First-principles data

Sn4Hg2SeS2Te3 (Pm, No. 6)
functional: SCAN+rVV10
onset of strong absorption (10 per μm): 1.122 eV
reflectance at 589 nm: 49.44 %
refractive index at 589 nm: 3.749
extinction coefficient at 589 nm: 2.666
refractive index at 193 nm: 1.263
extinction coefficient at 193 nm: 1.819

(110) RuPt4Pd surface (P4/mmm, No. 123), 5.8 Å film
functional: DFT-r2SCAN
density of states within about 0.2 eV of the Fermi level: 1.322 states/eV per atom

CsNaPH (P3m1), Ge substituting for P, 25% Ge
functional: TM
net spin moment of the cell: 1 μB
largest spin moment on one atom: 0.282 μB

Ca6Cu2PdAu3 (Cmmm, No. 65)
functional: SevenNet-0 (machine-learned potential)
bulk modulus: 47 GPa